zinc-blende SiGe (space group F-43m), +2.25% uniaxial strain along [110], other dimensions held; DFT-r2SCAN; elastic strain energy: 5.734 meV per atom; axial stress under uniaxial loading (tensile positive): 3.751 GPa